Calculated properties

Mn$_{2}$LaGe$_{2}$N (Cmmm), -2% biaxial strain in the (001) plane by PET-OMat-S (machine-learned potential) => highest zone-centre vibration of the computed cell 478.7 cm⁻¹, energy relative to the unstrained cell 6.023 meV/atom, mean in-plane stress, positive in tension -3.107 GPa
Ra2ZrTiO6 (Fm-3m) by r²SCAN+D3(BJ) => highest zone-centre vibration of the computed cell 744.0 cm⁻¹
Au$_{3}$Na$_{2}$KSb$_{2}$ (R$\bar{3}$m) by DFT (LDA) => highest zone-centre vibration of the computed cell 223.6 cm⁻¹
Ir$_{2}$SOCl$_{2}$ (Pm) by r²SCAN+D3(BJ) => highest zone-centre vibration of the computed cell 547.2 cm⁻¹
SnZn$_{2}$Ge$_{2}$O$_{8}$ (C2/m) by rigid-ion Morse (force field) => highest zone-centre vibration of the computed cell 860.2 cm⁻¹
Ba3SrCa2F6 (C2/m) by BLYP => highest zone-centre vibration of the computed cell 295.8 cm⁻¹, energy of mixing from BaCaF2 and BaSrF2 in the R-3m structure 2.213 meV/atom
NbBaNO$_{2}$ (P4mm) by SevenNet-0 (machine-learned potential) => highest zone-centre vibration of the computed cell 875.7 cm⁻¹
MgAl2SeS3 (Cm) by r²SCAN+D3(BJ)-ATM => highest zone-centre vibration of the computed cell 480.7 cm⁻¹, energy of mixing from MgAl2Se4 and MgAl2S4 in the P-42m structure 3.921 meV/atom
stannite CdAg$_{2}$GeSe$_{4}$ by DFT-PBEsol => highest zone-centre vibration of the computed cell 260.8 cm⁻¹
FeLiCl$_{4}$ (Cmmm) by DFT-PBEsol (remark: doubtful: it relaxed to a cell whose proportions differ from the given one's by over 8%) => highest zone-centre vibration of the computed cell 345.1 cm⁻¹, largest spin moment on one atom 3.709 μB
FeCaOS (P2$_{1}$), +2.4% biaxial strain in the (100) plane, other dimensions held by DFT-PBEsol => highest zone-centre vibration of the computed cell 549.4 cm⁻¹, largest spin moment on one atom 2.842 μB, energy relative to the unstrained cell 10.00 meV/atom, mean in-plane stress, positive in tension 3.822 GPa
CoCaOS (Cmc2$_{1}$), +3% shear strain between [010] and [100] by SevenNet-l3i5 (machine-learned potential) => highest zone-centre vibration of the computed cell 413.2 cm⁻¹, energy relative to the unstrained cell 1.232 meV/atom, shear stress 0.779 GPa
ordered MgTe$_{0.75}$Se$_{0.25}$ (Pm$\bar{3}$m) by DFT-r2SCAN => highest zone-centre vibration of the computed cell 201.4 cm⁻¹, energy of mixing from MgSe and MgTe in the Fm-3m structure 39.98 meV/atom
TiSn2 (I4/mcm) by PET-OMat-S (machine-learned potential) => highest zone-centre vibration of the computed cell 246.8 cm⁻¹
thortveitite-type scandium digermanate by DFT-r2SCAN => highest zone-centre vibration of the computed cell 1032 cm⁻¹
Zn$_{3}$PbSe$_{2}$Te$_{2}$ (Cm) by PET-OMAD-S (machine-learned potential) => highest zone-centre vibration of the computed cell 212.8 cm⁻¹